{"compound": "otherwise H-covered Si(110)", "system": "band of the Si-H stretch of SiH3 bonded to Ge (2 modes per cell) at the reacting site after the step Si2H6(g) → SiH3* + SiH3* (at two bonded surface atoms (bare Ge and bare Ge)), 1.3 nm² cell", "method": "r2SCAN+rVV10", "remark": "the product may have lower forms", "mean harmonic wavenumber weighted by IR intensity [cm^-1]": 2245, "anharmonic wavenumber estimated from a Morse potential [cm^-1]": 2169, "harmonic frequency ω of the deuterated analog (D for H) [cm^-1]": 1619}
{"compound": "low quartz (SiO2)", "system": "complex formed by the O vacancy and an interstitial H atom (V_O–H_i), charge +1, C1 symmetry, local vibrational mode: the 2nd highest of 2 found about its light atoms, a bend or wag of H across its bond to Si, in a phonon gap", "method": "r²SCAN", "remark": "its lab check passed, but had no case like this; further local modes may be missing; may lie within the host's longitudinal optical band", "vibrational frequency in the harmonic approximation [cm^-1]": 895, "harmonic frequency with one ²⁸Si atom 1.47 Å from the defect's H replaced by ³⁰Si [cm^-1]": 888}